First-principles data

Crystal  Space group  Method  Result
BaSrSiSe4  P21/m, monoclinic  r²SCAN+rVV10  barium 5p occupation number per atom 6.0; VBM-referenced center of mass of the occupied Ba 5p partial DOS -12.65 eV; silicon 3p occupation number per atom 2.3; selenium 4p occupation number per atom 5.0; VBM-referenced center of mass of the occupied Se 4p partial DOS -1.87 eV
C6H4BrCu2N5  Cc, monoclinic  r²SCAN+rVV10  copper 3d occupation number per atom 9.7; VBM-referenced center of mass of the occupied Cu 3d partial DOS -1.10 eV; carbon 2p occupation number per atom 2.4; VBM-referenced center of mass of the occupied C 2p partial DOS -6.18 eV; nitrogen 2p occupation number per atom 3.1; VBM-referenced center of mass of the occupied N 2p partial DOS -5.86 eV
Ti2Ir3Al  Cmmm, orthorhombic  r2SCAN  titanium 3d occupation number per atom 2.8; Ti 3d-band center vs. EF (occupied states) -3.34 eV; iridium 5d occupation number per atom 8.0; Ir 5d-band center vs. EF (occupied states) -3.89 eV; aluminum 3p occupation number per atom 2.3; Al 3p-band center vs. EF (occupied states) -4.93 eV
Ag2CuMnF8  C2  r²SCAN+U  fluorine 2p occupation number per atom 5.7; F 2p-band center vs. EF (occupied states) -4.16 eV
ZrFeP  P4/nmm, tetragonal  r2SCAN  zirconium 4d occupation number per atom 3.3; Zr 4d-band center vs. EF (occupied states) -2.83 eV; iron 3d occupation number per atom 6.8; Fe 3d-band center vs. EF (occupied states) -3.02 eV; phosphorus 3p occupation number per atom 3.8; P 3p-band center vs. EF (occupied states) -4.95 eV
Ca4RuSn  C2/c, monoclinic  r2SCAN  ruthenium 4d occupation number per atom 8.0; Ru 4d-band center vs. EF (occupied states) -1.57 eV; tin 5s occupation number per atom 1.7; Sn 5s-band center vs. EF (occupied states) -7.19 eV; tin 5p occupation number per atom 4.4; Sn 5p-band center vs. EF (occupied states) -1.70 eV
C7H6AgNO2  Pna21  r²SCAN+rVV10  silver 4d occupation number per atom 9.8; VBM-referenced center of mass of the occupied Ag 4d partial DOS -2.66 eV; carbon 2p occupation number per atom 2.7; VBM-referenced center of mass of the occupied C 2p partial DOS -5.60 eV; oxygen 2p occupation number per atom 4.7; VBM-referenced center of mass of the occupied O 2p partial DOS -4.19 eV
VRh6Pd  P4/mmm, tetragonal  r2SCAN  vanadium 3d occupation number per atom 3.7; V 3d-band center vs. EF (occupied states) -2.41 eV; rhodium 4d occupation number per atom 8.2; Rh 4d-band center vs. EF (occupied states) -2.97 eV; palladium 4d occupation number per atom 9.2; Pd 4d-band center vs. EF (occupied states) -3.30 eV
Bi2InS4Cl  C2/m, monoclinic  r²SCAN+rVV10  bismuth 6s occupation number per atom 1.9; VBM-referenced center of mass of the occupied Bi 6s partial DOS -9.53 eV; bismuth 6p occupation number per atom 2.1; indium 5s occupation number per atom 0.9; VBM-referenced center of mass of the occupied In 5s partial DOS -5.88 eV; indium 5p occupation number per atom 1.6
Y2IrIn8  P4/mmm  r2SCAN  yttrium 4d occupation number per atom 2.4; Y 4d-band center vs. EF (occupied states) -2.36 eV; iridium 5d occupation number per atom 8.2; Ir 5d-band center vs. EF (occupied states) -2.77 eV; indium 5s occupation number per atom 1.1; In 5s-band center vs. EF (occupied states) -5.85 eV
Au7Zn2Ga2  C2/m, monoclinic  r2SCAN  gold 5d occupation number per atom 9.7; Au 5d-band center vs. EF (occupied states) -4.71 eV; zinc 3d occupation number per atom 10; Zn 3d-band center vs. EF (occupied states) -7.73 eV; gallium 4s occupation number per atom 1.4; Ga 4s-band center vs. EF (occupied states) -6.63 eV
YTiP  P4/nmm, tetragonal  r2SCAN  yttrium 4d occupation number per atom 2.2; Y 4d-band center vs. EF (occupied states) -2.33 eV; titanium 3d occupation number per atom 3.0; Ti 3d-band center vs. EF (occupied states) -1.46 eV; phosphorus 3p occupation number per atom 3.9; P 3p-band center vs. EF (occupied states) -3.87 eV